DFT results

free-standing (100) slab of monoclinic (P21/c) HfO2 with 6 cation layers, surface oxygen replaced by fluorine (2 F per O), 1 O exchanged per side per 27 Å²; HSE06 on r2SCAN+rVV10 geometries (remark: not checked against measurements; the k-mesh can miss a band edge); energy from the valence band maximum to the vacuum level (average of both surfaces) 9.97 eV; electron affinity χ (two-surface average) 4.13 eV; calculated bandgap (counting any surface states) 5.84 eV
a free-standing (-111) film of 2 cation layers cut from monoclinic (P21/c) Hf0.5Zr0.5O2, Hf and Zr in alternate planes, in-plane lattice relaxed, with areas as cut, bare; r2SCAN+rVV10 (remark: not checked against measurements; the k-mesh can miss a band edge); ionisation energy on the higher-vacuum-level side 7.28 eV; ionisation energy I measured to the lower of the slab's two vacuum levels 7.16 eV; electron affinity χ on the side with the higher vacuum level 2.67 eV; lower-vacuum-level-side electron affinity 2.54 eV; calculated bandgap (counting any surface states) 4.62 eV
a free-standing (-111) film of 5 cation layers cut from monoclinic (P21/c) ZrO2, with 4 × (O replaced by 2 F) on each face per 44 Å² cell; r2SCAN+rVV10 (remark: not checked against measurements; the k-mesh can miss a band edge); energy from the valence band maximum to the vacuum level (average of both surfaces) 9.80 eV; electron affinity χ (two-surface average) 5.50 eV; calculated bandgap (counting any surface states) 4.30 eV